Crystal, Symmetry, Case, Theory, Result
Cd3ZnS4, Amm2, "neutral O interstitial, 32-atom cell, from the pure elements", GGA-PBEsol, defect formation energy -0.3 eV
scheelite gadolinium vanadate, -, "(0 0 1)-oriented surface, 8.5 Å film", HSE12s, ionization potential 8.5 eV